formula & system & functional & remark & result \\
\hline
bare α-Al2O3(0001) & surface Al atom (bonded to H and 3 O; 0.5 Å above the adsorbate-free surface's top heavy atom) beside reacted Si2H6 (split into H5Si2 (on O) and H (on Al)), coverage 0.73 per nm² & r2SCAN on r2SCAN+rVV10 geometries & other products may be lower & net Bader charge of the aluminum atom in the ground state 2.43 e; Q$_{Bader}$ of Al (final state, incl. core-hole charge) 2.77 e \\
Si$_{0.5}$Ge$_{0.5}$(100)-2×1 with one H per dimer atom, post-replacement of 0.8 H/nm² with I & 1.23 nm² slab cell & HSE06//r2SCAN+rVV10 & one random arrangement of the alloy; r2SCAN+rVV10 missed its lab check on level shifts & E$_{HOMO}$ of the slab's top half (vs. vacuum level) -5.55 eV; E$_{LUMO}$ − E$_{vac}$ for the upper half of the slab -3.72 eV \\
gas-phase dissociative electron attachment e⁻ + benzotriazole → C6H4N3 (SMILES c1ccc2c(c1)[N]N=N2) + H⁻ & - & CCSD(T)//ωB97X-D3(BJ) & not checked against measurements & thermodynamic threshold (T = 0 K) 3.70 eV \\
β-Si$_{3}$N$_{4}$ (0001) surface with NH$_{2}$ and NH densities of 6.0 and 6.0 nm⁻², respectively & reaction N-SiH2I* + NH3 → N-SiH2(NH2)* + HI (co-reactant's ligand exchange; following N-H* + SiH2I2 → N-SiH2I* + HI; the grafted Si is bonded to one NH of the surface), in-plane supercell area 1.50 nm² & ωB97M-V//r2SCAN+rVV10 with a CCSD(T) cluster correction & not checked against measurements & adsorption energy before reaction (negative if bound) -0.29 eV; energy of the separated products relative to the separated reactants 0.44 eV; ΔE$_{rxn}$ from the separated reactants to the adsorbed products, prior to desorption -0.41 eV; desorption energy of the volatile product 0.85 eV \\
SiBr$_{2}$I(ads) on Mo$_{3}$Si(110) with Si termination & - & rev-vdW-DF2 & - & adsorbate net charge from Bader charge analysis -0.40 e; work-function difference between the surface with and without the adsorbate, one adsorbate per 1.35 nm² 0.20 eV; highest harmonic wavenumber of the adsorbate 417 cm⁻¹ \\
Si–N bond cleavage by aqueous NH$_{2}$O⁻ in the silicon nitride cluster model Si(NH$_{2}$)$_{3}$-NH$_{2}$ & extra explicit waters: 3, etchant: 1 M, mechanism: associative & ωB97M-V/C-PCM//B3LYP-D4 & this method missed its lab check & ΔG$_{RC}$ relative to isolated reactants (T = 25 °C) 28.8 kJ mol⁻¹; first transition-state free energy referenced to the reactants at infinite separation (silicon–oxygen bond formation, 25 °C) 54.2 kJ mol⁻¹; ΔG of the first intermediate (adduct) vs. separated reactants at 25 °C 39.2 kJ mol⁻¹; G(TS2) − G(separated reactants) for H transfer at 25 °C 43.6 kJ mol⁻¹; free energy of intermediate 2 (an adduct) with respect to the isolated reactants at 25 °C 23.0 kJ mol⁻¹; G(TS3, Si-N breaking) − ΣG(isolated reactants) at 25 °C 29.6 kJ mol⁻¹ \\
gaseous SiHFI & name: fluoroiodosilyl radical & ωB97X-D3(BJ) & - & r(Si-H) 1.489 angstrom; r(Si-F) 1.604 angstrom; r(Si-I) 2.411 angstrom; F–Si–H valence angle 107 degrees; F–Si–I valence angle 109 degrees; H–Si–I valence angle 109 degrees \\
H transfer from adsorbed cyclo[CH$_{2}$CH$_{2}$CH$_{2}$CH$_{2}$CH$_{2}$CH] to the Si-terminated tetragonal MoSi$_{2}$(112) surface to form adsorbed cyclo[CH$_{2}$CH$_{2}$CH$_{2}$CH$_{2}$CHCH] & - & harmonic transition-state theory on RPBE//rev-vdW-DF2 & - & lg(k$_{fwd}$/s⁻¹) at 200 °C -5.1; lg(k$_{fwd}$/s⁻¹) at 300 °C -1.9; lg(k$_{fwd}$/s⁻¹) at 400 °C 0.4; log10 of the backward rate constant in site⁻¹ s⁻¹ at 300 °C and unit coverages 0.9 \\
gas-phase dissociative electron attachment e⁻ + InMe(OEt) → InMe + OEt⁻ & - & B2GP-PLYP-D3(BJ)//ωB97X-D3(BJ) & not checked against measurements & thermodynamic threshold (T = 0 K) 0.24 eV \\
H$_{2}$ molecule at an interstitial site in amorphous InGaZnO with an In:Ga:Zn ratio of 1:1:2 & - & HISS & a learned potential made the glass; not checked against measurements & standard deviation across sites next to voids of the minimum single-hop activation energy for H$_{2}$ → M–H + OH (q = 0) 0.07 eV; standard deviation of the lowest single-hop H$_{2}$ migration barrier over void-adjacent sites in charge state 0 0.46 eV \\
adsorbate-free monoclinic WO$_{3}$(001) surface & ordered monolayer of the amine C8H19N (R-NH2 → RNH2*, R = octyl), areal density 3.69 nm⁻², 2-molecule supercell & rev-vdW-DF2 & this kind of calculation missed its lab check; such tilts were far too large & avg. tail tilt vs. surface normal 49 degrees \\
dissociative electron attachment to gas-phase Ir(PF$_{3}$)$_{4}$ producing Ir(PF$_{3}$)$_{3}$⁻ and PF$_{3}$ & - & B2GP-PLYP-D3(BJ)//ωB97X-D3(BJ) & not checked against measurements & thermodynamic threshold (T = 0 K) -1.53 eV \\